At the r2SCAN with semicore states level, a Ga atom (bonded to 4 O at 1.80 to 1.95 Å) in melt-quenched amorphous InGaZnO4 (quench rate 270 K/ps) (defect-free, quenched sample 4) (remark: such values missed their lab check; a learned potential made the glass) shows a quadrupole interaction constant C_Q of the ⁷¹Ga nucleus of 28.8 MHz.